Simulation summary

We ran rev-vdW-DF2 on H₃CdSCl₃ (space group No. 6) and found that its formation enthalpy is -0.7 eV per atom.

When Co6InGa3Al2 (space group Cm) is calculated with LDA (remark: doubtful: it includes the strain energy of another functional's geometry), the formation enthalpy is -0.4 eV per atom.

We ran MACE-MPA-0 (machine-learned potential) on Rh₃Ti₂Y₂ (space group No. 166) and found that its formation enthalpy is -0.7 eV per atom.

We ran r2SCAN+rVV10 on RuLaSrBaO₆ (space group No. 216) (remark: not the ground state) and found that its formation enthalpy is -2.6 eV per atom.

When VO (space group R-3m) (started as R-3m) is calculated with PBEsol, the formation enthalpy is -1.8 eV per atom. Experiment gives VO (face-centred cubic, Fm-3m) a formation enthalpy of -431.8 kJ/mol (298 K).

We ran SCAN on Ni₂TaSi₂ (space group No. 139) (remark: doubtful: it includes the strain energy of another functional's geometry) and found that its formation enthalpy is -0.5 eV per atom.

We ran MACE-MPA-0+D3(BJ) (machine-learned potential) on InHg₂CuS₄ (space group No. 31) and found that its formation enthalpy is -0.4 eV per atom.

When AlGa₄N₂As₃ (space group No. 160) is calculated with PBEsol, the formation enthalpy is -0.2 eV per atom.